Compound  Space group  Theory  Result
AlIn2FeO6  R3  r2SCAN+U  energy separation to the next valence band of the same spin 0.04 eV
C12H14CuN4O5  C2  r2SCAN+rVV10  energy separation to the next valence band of the same spin 0.00 eV
α-MnTe  -  r2SCAN+rVV10  energy separation to the next valence band of the same spin 0.00 eV
GaMoSbO6  P42nm  DFT (r2SCAN)  energy separation to the next valence band of the same spin 0.00 eV
Au3Cu4YO12  Im-3  DFT (r2SCAN)  energy separation to the next valence band of the same spin 0.00 eV
SnCoBi2O6  P21/c  r2SCAN+U  energy separation to the next valence band of the same spin 0.00 eV
hexagonal FeInO3  P63/mmc  r2SCAN+U  energy separation to the next valence band of the same spin 0.00 eV
V2ZrSe4  Cm  DFT (r2SCAN)  energy separation to the next valence band of the same spin 0.05 eV
Np3CdRb2O12  C2/c  DFT (r2SCAN)  energy separation to the next valence band of the same spin 0.00 eV; energy distance to the opposite-spin VBM 0.53 eV
Co2CsAsBr8  R-3  r2SCAN+U+rVV10  energy separation to the next valence band of the same spin 0.00 eV
MoNaKF6  P-31c  r2SCAN+U  energy separation to the next valence band of the same spin 0.00 eV
Pb4FeSb6S14  P21/c  DFT (r2SCAN)  energy separation to the next valence band of the same spin 0.53 eV
MgCoP2O7  P-1  r2SCAN+U  energy separation to the next valence band of the same spin 0.00 eV
Co3Zn2O8  P-1  r2SCAN+U  energy separation to the next valence band of the same spin 0.08 eV
NiAgF3  R-3c  r2SCAN+U  energy separation to the next valence band of the same spin 0.00 eV
Co2PbSbO6  R3  r2SCAN+U  energy separation to the next valence band of the same spin 0.00 eV
UYS4  C2/m  r2SCAN+rVV10  energy separation to the next valence band of the same spin 0.21 eV
NpTm2N4  Pbam  DFT (r2SCAN)  energy separation to the next valence band of the same spin 0.00 eV
PuRb2I2Cl4  C2/m  r2SCAN+rVV10  energy separation to the next valence band of the same spin 0.12 eV
ReMg2Li3O6  C2/m  DFT (r2SCAN)  energy separation to the next valence band of the same spin 0.00 eV
Tc2La2O7  Fd-3m  DFT (r2SCAN)  energy separation to the next valence band of the same spin 0.00 eV
AgGdRaSe3  Cmcm  r2SCAN+rVV10  energy separation to the next valence band of the same spin 0.00 eV
Mn4Te3Se  P-6m2  DFT (r2SCAN)  energy separation to the next valence band of the same spin 0.00 eV
NpAlLaO6  P-31c  DFT (r2SCAN)  energy separation to the next valence band of the same spin 0.00 eV; energy distance to the opposite-spin VBM 0.51 eV